Computed values

An O atom (bonded to 1 Ga and 2 Zn; 3.23 Å from the defect) at an O vacancy holding one H (charge +1; as H on metal; the missing O was bonded to 3 Ga; nearest metals Ga at 1.8 Å, Ga at 1.9 Å, Ga at 2.9 Å, Ga at 3.5 Å and Zn at 3.5 Å) in amorphous ternary oxide containing gallium and zinc in a mole ratio of 2 to 1 was studied in LAK on r²SCAN geometries (remark: such values missed their lab check; a learned potential made the glass), where its ¹⁷O quadrupolar coupling constant C_Q equals 4.77 MHz.
Within DFT-r2SCAN, an O atom (bonded to 2 In and 1 Ga; 2.90 Å from the defect) at an O vacancy holding one H (charge -1; as H on metal; the missing O was bonded to 3 In; nearest metals In at 1.4 Å, In at 2.2 Å, In at 2.6 Å, In at 3.6 Å and Ga at 3.8 Å) in amorphous In-Ga-Zn oxide (In:Ga:Zn = 4:1:1) (remark: such values missed their lab check; a learned potential made the glass; metals trap two of the electrons, and in HSE06 such forms are almost never as stable as charge +1; includes a lasting rearrangement of the glass) is found to have a ¹⁷O quadrupolar coupling constant C_Q of 5.63 MHz and an EFG tensor asymmetry of 0.14.
An O atom (bonded to 2 In and 1 Ga; 2.90 Å from the defect) at an O vacancy (charge 0; the missing O was bonded to 2 In and 1 Ga; nearest metals Ga at 1.5 Å, In at 1.8 Å, In at 2.3 Å, Ga at 3.4 Å and Ga at 3.4 Å) in amorphous ternary oxide containing indium and gallium in a mole ratio of 1 to 2 was studied in HSE06 on r²SCAN geometries (remark: such values missed their lab check; a learned potential made the glass), where its ¹⁷O quadrupolar coupling constant C_Q equals 5.29 MHz.
Within DFT-r2SCAN, an O atom (bonded to 4 Zn at 1.93 to 2.02 Å) in amorphous ternary oxide containing gallium and zinc in a mole ratio of 1 to 5 (quenched, defect-free, sample ID 5) (remark: such values missed their lab check; a learned potential made the glass) is found to have a ¹⁷O quadrupolar coupling constant C_Q of 1.91 MHz and an EFG tensor asymmetry of 0.85.
Within HSE06 on r²SCAN geometries, an O atom (bonded to 3 Ga; 2.53 Å from the defect) at interstitial H (charge +1; as a hydroxyl; nearest metals Ga at 2.5 Å, Ga at 2.5 Å, Ga at 2.8 Å, Ga at 2.8 Å and In at 3.0 Å) in amorphous multicomponent oxide with In, Ga and Zn cations in a mole ratio of 1:4:1 (remark: such values missed their lab check; a learned potential made the glass) is found to have a ¹⁷O quadrupolar coupling constant C_Q of 5.85 MHz.
Within HSE06 on r²SCAN geometries, an O atom (neighbours Zn at 1.91 Å (which has 4 O), In at 2.06 Å (5 O), In at 2.14 Å (4 O); 3.15 Å from the defect) at an O vacancy (charge 0; the missing O was bonded to 1 In and 3 Zn; nearest metals In at 1.4 Å, Zn at 1.9 Å, Zn at 2.0 Å, Zn at 2.2 Å and Zn at 3.2 Å) in amorphous multicomponent oxide with In, Ga and Zn cations in a mole ratio of 2:1:3 (remark: such values missed their lab check; a learned potential made the glass) is found to have a ¹⁷O quadrupolar coupling constant C_Q of 5.11 MHz and an EFG tensor asymmetry of 0.40.
Within DFT-r2SCAN, an O atom (bonded to 1 Ga and 3 Zn; 3.18 Å from the defect) at an O vacancy holding one H (charge -1; as H on metal; the missing O was bonded to 1 Ga and 3 Zn; nearest metals Zn at 1.9 Å, Zn at 2.0 Å, Ga at 2.1 Å, Zn at 2.7 Å and Ga at 2.8 Å) in amorphous multicomponent oxide with In, Ga and Zn cations in a mole ratio of 1:3:6 (remark: such values missed their lab check; a learned potential made the glass; metals trap two of the electrons, and in HSE06 such forms are almost never as stable as charge +1; the sign means little, as η is near 1) is found to have a ¹⁷O quadrupolar coupling constant C_Q of 2.59 MHz and an EFG tensor asymmetry of 0.93.
Within HSE06 on r²SCAN geometries, an O atom (bonded to 2 Ga and 1 Zn; 3.76 Å from the defect) at interstitial H (charge +1; as a hydroxyl; nearest metals Ga at 2.6 Å, In at 2.7 Å, In at 2.7 Å, Ga at 3.0 Å and Zn at 3.4 Å) in non-crystalline InGaZnO₄ (remark: such values missed their lab check; a learned potential made the glass; includes a lasting rearrangement of the glass) is found to have a ¹⁷O quadrupolar coupling constant C_Q of 4.59 MHz.
Within DFT-r2SCAN, an O atom (bonded to 3 Ga; 2.53 Å from the defect) at interstitial H (charge -1; as a hydroxyl; nearest metals Ga at 2.3 Å, Ga at 2.4 Å, Ga at 2.6 Å, Ga at 2.7 Å and Zn at 3.1 Å) in amorphous ternary oxide containing gallium and zinc in a mole ratio of 5 to 1 (remark: such values missed their lab check; a learned potential made the glass; metals trap two of the electrons) is found to have a ¹⁷O quadrupolar coupling constant C_Q of 5.57 MHz and an EFG tensor asymmetry of 0.22.
An O atom (bonded to 3 In and 1 Zn; 3.53 Å from the defect) at an O vacancy holding two H (charge 0; as two H on metals; the missing O was bonded to 2 In and 1 Ga; nearest metals In at 1.8 Å, In at 2.1 Å, Ga at 2.9 Å, In at 3.2 Å and In at 3.5 Å) in amorphous multicomponent oxide with In, Ga and Zn cations in a mole ratio of 10:1:1 was studied in LAK on r²SCAN geometries (remark: such values missed their lab check; a learned potential made the glass), where its ¹⁷O quadrupolar coupling constant C_Q equals -4.50 MHz.
An O atom (bonded to 1 In and 3 Zn; 3.07 Å from the defect) at an O vacancy with one H 3.0 Å away (charge -1; as H on metal; the missing O was bonded to 1 In and 2 Zn; the metals nearest to the vacant site are In at 1.5 Å, Zn at 1.7 Å, Zn at 2.6 Å, Ga at 3.1 Å and Zn at 3.1 Å) in amorphous In-Ga-Zn oxide (In:Ga:Zn = 1:1:4) was studied in HSE06 on r²SCAN geometries (remark: such values missed their lab check; a learned potential made the glass; metals trap two of the electrons, and in HSE06 such forms are almost never as stable as charge +1), where its ¹⁷O quadrupolar coupling constant C_Q equals 3.70 MHz.
An O atom (neighbours Zn at 1.91 Å (which has 4 O), Zn at 1.92 Å (4 O), In at 2.09 Å (5 O), Zn at 2.11 Å (5 O); 3.36 Å from the defect) at an O vacancy holding one H (charge -1; as H on metal; the missing O was bonded to 3 In; nearest metals In at 1.9 Å, In at 2.0 Å, In at 2.7 Å, Zn at 3.0 Å and Zn at 3.1 Å) in amorphous ternary oxide containing indium and zinc in a mole ratio of 2 to 1 was studied in HSE06 on r²SCAN geometries (remark: such values missed their lab check; a learned potential made the glass; it may ionize in a larger cell; metals trap two of the electrons, and in HSE06 such forms are almost never as stable as charge +1), where its ¹⁷O quadrupolar coupling constant C_Q equals 2.80 MHz and its EFG tensor asymmetry equals 0.44.